Calculated properties

With HSE, we obtain for the (11-20) surface of MnCuGa (space group P-6m2) (4.1 Å film) a density of states within about 0.2 eV of the Fermi energy of 0.430 states/eV per atom, a spin polarisation near the Fermi level of -38.01 % and a maximum atom-resolved spin moment of 4.182 Bohr magnetons.
With LDA, we obtain for a (0001) film of Cu2Sn3 (about 13 Å thick, with Sb for the outermost Sn) a density of states within about 0.2 eV of the Fermi energy of 0.433 states/eV per atom.
Calculations on BaNiCu$_{2}$ (space group R$\bar{3}$m) with r²SCAN+rVV10 yield a density of states within about 0.2 eV of the Fermi energy of 0.552 states/eV per atom and a ⟨v$_{F}$⟩ of 4.687 10⁵ m/s.
With GGA-PBEsol, we obtain for the (10-10) surface of D019 Fe3Ga (space group P63/mmc) (4.4 Å film) a density of states within about 0.2 eV of the Fermi energy of 0.908 states/eV per atom, a spin polarisation near the Fermi level of -19.55 % and a maximum atom-resolved spin moment of 2.381 Bohr magnetons.